Calculated properties

## ordered Hg0.5Zn0.5S0.25Te0.75 (Cm), Al-for-Zn substitution (next to 4 Te), 1 in 8
PBEsol results
substitution energy: 0.49 eV

## B2 IrAl, Sb-for-Ir substitution, 1 in 16
PBEsol results
substitution energy: 4.79 eV

## Ba2SrCaTe4 (P2/m), Sb substituting for Te (next to 3 Ba, 2 Ca and 1 Sr), 1 in 16
PBEsol results
substitution energy: 2.44 eV

## ordered Hf1.5Zr0.5C (R-3m), vanadium-for-Hf substitution, 1 in 12
PBEsol results
substitution energy: 0.90 eV

## Zr3SSe5 (P3m1), Y substituting for Zr (site 1 of 3), 1 in 12
r2SCAN+rVV10 results
remark: doubtful
substitution energy: 0.04 eV

## TiMo3Ga2C2 (P3m1), Mn substituting for Mo (site 2 of 3), 1 in 12
PBEsol results
substitution energy: 0.13 eV

## Pt2CuIn4 (R-3m), Ag substituting for Pt, 1 in 8
HSE06 results
substitution energy: 1.60 eV

## MgV2O4 (magnesium vanadium oxide) (I41/amd), Ca-for-Mg substitution, 1 in 4
PBEsol results
remark: not the ground state
substitution energy: -0.24 eV